DFT results

Formula, Space group, Case, Theory, Remark, Magnetization M [μ_B/atom]
Ni2MnFe, P4/mmm, "(110) surface, 5.6 Å film", PBE, doubtful, 2.0
(110) cubic MnNi2Al surface, Fm-3m, 4.0 Å film, PBEsol, -, 1.1
Ni, Fm-3m, "(110) surface, 9.9 Å film", PBE, -, 0.7
(111) L12 TiCo3 surface, Pm-3m, 6.1 Å film, PBE, -, 0.7
orthorhombic Fe2CoAu, Pmmm, -, PBEsol, -, 1.7
monoclinic CaMgMn3O8, Cm, -, PBEsol, -, 0.7
(010) orthorhombic cobalt ditelluride surface, Pnnm, 12.6 Å film, PBE, doubtful, 0.0
monoclinic CoCu, P2/m, -, PBE, -, 0.8
orthorhombic RuNbO4, F222, -, r2SCAN, -, 0.2
orthorhombic Co5NiP3, Amm2, -, LAK, -, 0.4
Au3In, -, "(100) slab, about 7 Å thick, with Co for the outermost Au", PBEsol, -, 0.8
(010) orthorhombic FePdNi surface, Imm2, 7.0 Å film, LDA, -, 1.3